## monoclinic HfO2 [P21/c], interstitial H next to interstitial O, net spin 0 μB at charge +1 and 1 μB at charge 0, in a metastable form at charge 0
HISS results
remark: one charge is never the lowest (negative U); this method missed its lab check
(0/1+) defect level above the top of the valence band: 3.19 eV
(0/1+) defect level below the bottom of the conduction band: 3.39 eV

## monoclinic As2Se3 (diarsenic triselenide) [C2/m, no. 12], Mn_i
HSE06 results
remark: a lower state may be missing; less sure for a partly filled d or f shell; this method missed its lab check
(1-/2+) defect level above the top of the valence band: 0.87 eV
(1-/2+) defect level below the bottom of the conduction band: 0.15 eV

## hafnon (hafnium(IV) silicate), vanadium substitutional on Hf
DD-RSH-CAM results
remark: less sure for a partly filled d or f shell; a charge may not be stable; the carriers may be the host's own; this method missed its lab check
(3-/2-) defect level above the top of the valence band: 8.71 eV
(3-/2-) defect level below the bottom of the conduction band: 0.18 eV

## β-trisilicon tetranitride [P63/m, no. 176], nearest-neighbor Vac_N–Hf_Si pair, on N bonded to 3 Si at 1.74 Å on average, magnetization 1 μB per cell at charge -2 and 0 μB per cell at charge -3
HSE06 results
(3-/2-) defect level above the top of the valence band: 5.47 eV
(3-/2-) defect level below the bottom of the conduction band: 0.29 eV

## alpha-Ga2O3 [R-3c], Li on Ga's site
DD-RSH-CAM results
remark: the host's gap may be too wide
(0/3+) defect level above the top of the valence band: 1.65 eV
(0/3+) defect level below the bottom of the conduction band: 4.24 eV
(2-/0) defect level above the top of the valence band: 2.32 eV
(2-/0) defect level below the bottom of the conduction band: 3.57 eV

## 2H-aluminium nitride, nearest-neighbor Ti_Al–Ge_Al pair, most stable geometry for each charge state
r²SCAN results
remark: the pair may not be bound; its two charges lie on unlike sites or axes; not checked against measurements
(1+/2+) defect level above the top of the valence band: 2.57 eV
rate of change with pressure of ET − EV for the (+2/+1) level: 7 meV/GPa
d(EC − ET)/dp, +2/+1 level: 35 meV/GPa

## cubic ordered Ga0.75Al0.25P [P-43m, no. 215], Pt_Al, alloy with ordered site occupancies
DD-RSH-CAM results
remark: spin-orbit coupling matters here, and is left out; less sure for a partly filled d or f shell; a charge may not be stable
(3-/2-) defect level above the top of the valence band: 2.30 eV
(3-/2-) defect level below the bottom of the conduction band: 0.07 eV

## rhombohedral LaAlO3 [R-3c], Bi on Al's site, net spin 1 μB at charge +1 and 0 μB at charge 0
DD-r²SCAN results
remark: one charge is never the lowest (negative U)
(0/1+) defect level above the top of the valence band: 3.37 eV
(0/1+) defect level below the bottom of the conduction band: 2.87 eV

## cubic ordered In0.25Al0.75P [P-43m, no. 215], Ni_Al, alloy with ordered site occupancies
G₀W₀@r²SCAN + r²SCAN relaxation energies results
remark: less sure for a partly filled d or f shell; a charge may not be stable; the host's gap may be too narrow; a doubtful quasiparticle; not converged with the cell's size; not checked against measurements
(1+/2+) defect level above the top of the valence band: 0.20 eV

## tetragonal ordered Ga0.5Al0.5Sb [P-4m2, no. 115], Ta_i, alloy with ordered site occupancies
r²SCAN+rVV10 with HSE06 band edges results
remark: a lower state may be missing; spin-orbit coupling matters here, and is left out; less sure for a partly filled d or f shell
(1+/2+) defect level above the top of the valence band: 0.48 eV
(1+/2+) defect level below the bottom of the conduction band: 0.61 eV
(0/1+) defect level above the top of the valence band: 0.80 eV
(0/1+) defect level below the bottom of the conduction band: 0.29 eV

## cubic ordered Mg0.75Cd0.25Te [P-43m, no. 215], B_Te, alloy with ordered site occupancies
r²SCAN+rVV10 with HSE06 band edges results
remark: spin-orbit coupling matters here, and is left out; a charge may not be stable; an unsure finite-size correction; the host's gap may be too narrow
(3+/4+) defect level above the top of the valence band: 0.01 eV
(3+/4+) defect level below the bottom of the conduction band: 2.74 eV

## cuprite red copper oxide, nearest-neighbor Zn_Cu–Zn_Cu pair, most stable geometry for each charge state
DD-r²SCAN results
remark: not checked against measurements
(0/1+) defect level above the top of the valence band: 0.63 eV
rate of change with pressure of ET − EV for the (+1/0) level: -5 meV/GPa
d(EC − ET)/dp, +1/0 level: 26 meV/GPa

## ceria (CeO2) [Fm-3m], Au on Ce's site
r²SCAN with HSE06 band edges results
remark: spin-orbit coupling matters here, and is left out; less sure for a partly filled d or f shell; r2SCAN misplaces the host's 4f levels; the host's gap may be too narrow
(1-/1+) defect level above the top of the valence band: 1.25 eV
(1-/1+) defect level below the bottom of the conduction band: 2.38 eV

## ferroelectric lithium metatantalate [R3c, no. 161], Nb_Ta
DD-RSH-CAM results
remark: less sure for a partly filled d or f shell; the carriers may be the host's own; a charge may not be stable
(3+/4+) defect level above the top of the valence band: 1.71 eV
(3+/4+) defect level below the bottom of the conduction band: 4.83 eV
(0/3+) defect level above the top of the valence band: 1.82 eV
(0/3+) defect level below the bottom of the conduction band: 4.73 eV

## beta-carborundum, nearest-neighbor C_Si–Al_Si pair, most stable geometry for each charge state
r²SCAN results
remark: not checked against measurements
(1-/0) defect level above the top of the valence band: 0.23 eV
rate of change with pressure of ET − EV for the (0/-1) level: 1 meV/GPa
d(EC − ET)/dp, 0/-1 level: -4 meV/GPa

## magnesium aluminium oxide spinel [Fd-3m, no. 227], Ta_Mg
HSE06 results
remark: spin-orbit coupling matters here, and is left out; less sure for a partly filled d or f shell; the host's gap may be too narrow
(1-/0) defect level above the top of the valence band: 6.78 eV
(1-/0) defect level below the bottom of the conduction band: 0.41 eV

## Nb on W's site beside F on Se's site in free-standing monolayer 2H-WSe2
r²SCAN+rVV10 + SOC results
remark: such values missed their lab check
(1-/0) defect level above the top of the valence band: 1.44 eV
(1-/0) defect level below the bottom of the conduction band: -0.03 eV
position of the 0/-1 defect transition level relative to E_vac: -3.65 eV

## zinc-blende Si0.5Ge0.5, Ir_Si, ordered alloy, total magnetic moment 1 μB for q = 0 and 0 μB for q = -1
DD-r²SCAN results
remark: the same atoms are lower as another defect; the spin is unsure
(1-/0) defect level above the top of the valence band: 0.86 eV
(1-/0) defect level below the bottom of the conduction band: 0.23 eV

## rhombohedral barium metatitanate, Si_O
DD-RSH-CAM results
(2+/4+) defect level above the top of the valence band: 4.06 eV
(2+/4+) defect level below the bottom of the conduction band: 1.13 eV
(0/2+) defect level above the top of the valence band: 4.38 eV
(0/2+) defect level below the bottom of the conduction band: 0.81 eV

## zinc-blende aluminium arsenide [F-43m, no. 216], Zn_Al, most stable geometry for each charge state
r²SCAN results
remark: not checked against measurements
(1-/0) defect level above the top of the valence band: 0.08 eV
rate of change with pressure of ET − EV for the (0/-1) level: 1 meV/GPa
d(EC − ET)/dp, 0/-1 level: -21 meV/GPa

## Se on S's site beside a vacancy of S in the same plane in free-standing monolayer 2H-MoS2
dielectric-dependent range-separated hybrid r²SCAN results
remark: a charge is only barely stable; such values missed their lab check
(0/1+) defect level above the top of the valence band: 0.12 eV
(0/1+) defect level below the bottom of the conduction band: 2.64 eV
position of the +1/0 defect transition level relative to E_vac: -6.54 eV

## zinc-blende ZnS [F-43m, no. 216], B_i
r²SCAN with HSE06 band edges results
remark: a lower state may be missing; the host's gap may be too narrow
(0/1+) defect level above the top of the valence band: 2.13 eV
(0/1+) defect level below the bottom of the conduction band: 1.25 eV
(1-/0) defect level above the top of the valence band: 2.84 eV
(1-/0) defect level below the bottom of the conduction band: 0.54 eV

## monoclinic zirconium(IV) oxide, vanadium substitutional on Zr, most stable geometry for each charge state
HSE06 results
remark: not checked against measurements
(0/1+) defect level above the top of the valence band: 1.79 eV
rate of change with pressure of ET − EV for the (+1/0) level: -8 meV/GPa
d(EC − ET)/dp, +1/0 level: 5 meV/GPa

## rhombohedral Bi2Te3 [R-3m], interstitial Ta
G₀W₀@r²SCAN + r²SCAN+rVV10 relaxation energies results
remark: a lower state may be missing; spin-orbit coupling matters here, and is left out; less sure for a partly filled d or f shell; a charge may not be stable; an unsure finite-size correction; not converged with the cell's size; not checked against measurements
(4+/5+) defect level above the top of the valence band: 0.24 eV

## A-type lanthanum sesquioxide, C_La, net spin moment: 1 μB for charge 0, 0 μB for charge -1, metastable defect configuration for charge 0
HSE06 results
remark: it has rearranged away from the named sites; one charge is never the lowest (negative U)
(1-/0) defect level above the top of the valence band: 2.63 eV
(1-/0) defect level below the bottom of the conduction band: 2.61 eV

## ZB indium monophosphide, nearest-neighbor Vac_P–Cd_In pair, most stable geometry for each charge state
HSE06 results
(0/2+) defect level above the top of the valence band: 0.50 eV
rate of change with pressure of ET − EV for the (+2/0) level: -105 meV/GPa
d(EC − ET)/dp, +2/0 level: 194 meV/GPa

## interstitial metal atom, Be, in organosilicate low-k dielectric (SiCOH) with [CH3]/[Si] = 2/3, lowest-energy site per supercell, averaged over supercells
HSE06 on r²SCAN geometries results
remark: not checked against measurements; the glass is a bond-switching model
(0/2+) defect level above the top of the valence band: 3.44 eV

## zircon-type ZrSiO4, La_Zr, spin state with total moment 1 μB for defect charge 0 and 0 μB for defect charge -1
HISS results
remark: this method missed its lab check
(1-/0) defect level above the top of the valence band: 0.92 eV
(1-/0) defect level below the bottom of the conduction band: 6.50 eV

## CuAu-I ordered InGaAs2 [P-4m2], Te on As's site next to a vacancy of In, an ordered alloy, in its lowest form at each charge
DD-r²SCAN results
remark: the spin is unsure; not checked against measurements
(1-/0) defect level above the top of the valence band: 0.24 eV
rate of change with pressure of ET − EV for the (0/-1) level: -24 meV/GPa
d(EC − ET)/dp, 0/-1 level: 124 meV/GPa

## OH on S's site in free-standing monolayer SnS (puckered)
dielectric-dependent range-separated hybrid r²SCAN results
remark: such values missed their lab check
(1-/1+) defect level above the top of the valence band: 1.90 eV
(1-/1+) defect level below the bottom of the conduction band: 1.18 eV
position of the +1/-1 defect transition level relative to E_vac: -3.77 eV

## alpha-diarsenic tritelluride, Pd_i
DD-RSH-CAM results
remark: a lower state may be missing; spin-orbit coupling matters here, and is left out; less sure for a partly filled d or f shell; a charge may not be stable; this method missed its lab check
(0/1+) defect level above the top of the valence band: 0.09 eV
(0/1+) defect level below the bottom of the conduction band: 0.51 eV

## monoclinic InGaZnO4 (indium gallium zinc oxide) [P2/m, no. 10], nearest-neighbor O_i–W_In pair, ordered cation arrangement, at the In site with 6 O nearest neighbours, mean distance 2.19 Å, net magnetization 1 μB in charge state +2 and 0 μB in charge state +1, metastable structure in charge state +2
HISS results
remark: one charge is never the lowest (negative U); this method missed its lab check
(1+/2+) defect level above the top of the valence band: 1.03 eV
(1+/2+) defect level below the bottom of the conduction band: 3.02 eV